{"compound": "In-doped tetragonal (P42/nmc) HfO2 with In on 6.25% of cation sites and compensating vacancies on 1.56% of O sites", "system": "epitaxially strained to the (001) plane of the polar phase at -2% biaxial strain, in its own lowest-energy orientation, single Hf30In2O63 SQS", "method": "r²SCAN+rVV10", "remark": "the tetragonal cell is distorted, and is tetragonal only on average", "density [g/cm³]": 10.555, "effective polar phonon frequency [cm-1]": 269}
{"compound": "polar orthorhombic (Pca21) ZrO2 with Lu on 6.25% of the cation sites and Nb on 6.25% of the cation sites", "system": "stress-free, one quasi-random Zr28Lu2Nb2O64 cell", "method": "DFT (PBEsol)", "remark": "not checked against measurements", "Hill bulk modulus [GPa]": 202, "Hill shear modulus [GPa]": 101}
{"compound": "clean (111) facet of Cu", "system": "HfCl4 adsorbed on a full inhibitor layer of butanethiol (bound by BuSH → C4H9S* + ½ H2; 6.1 per nm²), less one molecule per cell,, 1.48 nm² slab cell, gas phase at 10 Pa", "method": "transition-state theory on rev-vdW-DF2//r²SCAN+rVV10", "remark": "not checked against measurements; with estimated vibrations", "log10 of the equilibrium fractional coverage by the intact molecule, ignoring reactions (250 °C)": -9.1}
{"compound": "Ga0.75Sc0.25N (wurtzite), Gd content 2.08% of cation sites", "system": "relaxed lattice parameters and positions (zero stress), one Ga35Sc12GdN48 SQS, no configurational averaging", "method": "r²SCAN+rVV10", "mean Bader charge of Ga [e]": 1.65, "mean Bader charge of Sc [e]": 1.89, "mean Bader charge of Gd [e]": 1.87, "mean Bader charge of N [e]": -1.71}
{"compound": "ZrO2 with the monoclinic P21/c structure, Y acceptors on 6.25% of the cation sublattice, O-site vacancies (1.56%) providing charge compensation", "system": "epitaxially strained to the (111) plane of the polar phase at +2% biaxial strain, in its own lowest-energy orientation, single Zr30Y2O63 SQS", "method": "HSE06 on r²SCAN+rVV10 geometries", "remark": "not checked against measurements", "energy relative to the polar Pca21 film [meV per formula unit]": -4.8}
{"compound": "Ga/Nb co-substituted ZrO2 (monoclinic, P21/c) with cation fractions of 3.12% and 3.12%, respectively", "system": "relaxed lattice parameters and positions (zero stress), one Zr30GaNbO64 SQS, no configurational averaging", "method": "DFT (LDA)", "remark": "not checked against measurements", "calculated band gap (counting any defect levels) [eV]": 3.1}
{"compound": "a-In–Ga–Zn–O with cation ratio In:Ga:Zn = 1:2:1", "system": "O atom (bonded to 4 Zn; to 3 Zn without the defect; 2.32 Å from the defect) at an O vacancy holding two H (charge 0; as two H on metals; the missing O was bonded to 1 In, 2 Ga and 1 Zn; nearest metals Zn at 1.9 Å, Ga at 2.0 Å, In at 2.2 Å, Ga at 3.0 Å and Ga at 3.2 Å)", "method": "LAK on r²SCAN geometries", "remark": "such values missed their lab check; a learned potential made the glass; includes a lasting rearrangement of the glass", "quadrupole coupling C_Q of ¹⁷O [MHz]": 1.97}
{"compound": "InGaZnO4 in the amorphous state", "system": "In atom (neighbours O at 2.05, 2.08, 2.09, 2.11 and 2.30 Å; nearest metal Zn at 3.06 Å; 4.64 Å from the defect) at an O vacancy (charge +1; the missing O was bonded to 2 In, 1 Ga and 1 Zn; nearest metals In at 1.8 Å, In at 2.1 Å, Ga at 2.1 Å, Zn at 2.7 Å and In at 3.1 Å)", "method": "LAK on r²SCAN geometries", "remark": "not checked against measurements; a learned potential made the glass; the isotropic part lacks core polarization", "isotropic ¹¹⁵In hyperfine coupling [MHz]": 148, "principal ¹¹⁵In hyperfine value (smallest in size) [MHz]": 140, "principal ¹¹⁵In hyperfine value (middle in size) [MHz]": 141, "principal ¹¹⁵In hyperfine value (largest in size) [MHz]": 163}
{"compound": "antipolar orthorhombic (Pbca) HfO2 with Sc on 12.5% of the cation sites and Nb on 12.5% of the cation sites", "system": "stress-free, one quasi-random Hf24Sc4Nb4O64 cell", "method": "DFT (LDA)", "remark": "not checked against measurements", "shortest edge of the pseudocubic cell [Å]": 4.922, "middle edge of the pseudocubic cell [Å]": 4.983, "longest edge of the pseudocubic cell [Å]": 5.155}
{"compound": "gas-phase dissociation GeMeCl → GeMe + Cl", "method": "B2GP-PLYP-D3(BJ)//ωB97X-D3(BJ)", "remark": "not checked against measurements", "bond dissociation energy at 0 K [eV]": 4.14}
{"compound": "Os (hcp) bicrystal with a (10-16) symmetric tilt boundary, rotation axis [1-210]", "method": "DFT (PBEsol)", "remark": "the same calculation in r2SCAN missed its lab check", "grain boundary energy [J/m²]": 2.213}
{"compound": "substrate-free HfO2 film 8 cation layers thick, cut parallel to the (110) plane of the monoclinic P21/c crystal", "system": "surface peroxide formed by adding 1 O to each face of the 38 Å² cell", "method": "r²SCAN+rVV10", "remark": "not checked against measurements; the k-mesh can miss a band edge", "ionisation energy (mean of both faces) [eV]": 6.37, "electron affinity (mean of both faces) [eV]": 2.27, "calculated band gap (counting any surface states) [eV]": 4.1}
{"compound": "clean (0001) facet of Ru", "system": "(ethylcyclopentadienyl)(pyrrolyl)ruthenium adsorbed on a full inhibitor layer of aniline (bound by aniline → C6H6N* + ½ H2; 1.9 per nm²), less one molecule per cell,, 1.57 nm² slab cell, gas phase at 10 Pa", "method": "transition-state theory on rev-vdW-DF2//r²SCAN+rVV10", "remark": "not checked against measurements; with estimated vibrations", "log10 of the equilibrium fractional coverage by the intact molecule, ignoring reactions (250 °C)": 0.0}
{"compound": "tetragonal (P42/nmc) HfO2 with Ce on 25% of the cation sites", "system": "stress-free, one quasi-random Hf24Ce8O64 cell", "method": "r²SCAN+rVV10", "remark": "the tetragonal cell is distorted, and is tetragonal only on average", "shortest edge of the pseudocubic cell [Å]": 5.154, "middle edge of the pseudocubic cell [Å]": 5.155, "longest edge of the pseudocubic cell [Å]": 5.271}
{"compound": "adsorbed layer of 1,3-C6H8 on Rh(211)", "system": "1.78 nm² cell, chd: 1,3-cyclohexadiene", "method": "RPBE//rev-vdW-DF2", "remark": "not checked against measurements", "mean adsorption energy per adsorbate (negative if bound) (0.6 per nm²) [eV]": -1.51, "mean adsorption energy per adsorbate (negative if bound) (1.1 per nm²) [eV]": -1.44, "mean adsorption energy per adsorbate (negative if bound) (1.7 per nm²) [eV]": -1.35, "mean adsorption energy per adsorbate (negative if bound) (2.2 per nm²) [eV]": -1.28, "mean adsorption energy per adsorbate (negative if bound) (3.4 per nm²) [eV]": -0.04}
{"compound": "GaN (wurtzite), Sc content 33.3% of cation sites", "system": "(0001)-oriented film at +2% biaxial strain, single Ga32Sc16N48 special quasirandom structure, monodomain", "method": "DFT (r2SCAN)", "remark": "not checked against measurements", "elastic constant C11 [GPa]": 267, "elastic constant C12 [GPa]": 123, "elastic constant C13 [GPa]": 114, "elastic constant C33 [GPa]": 192, "elastic constant C44 [GPa]": 88}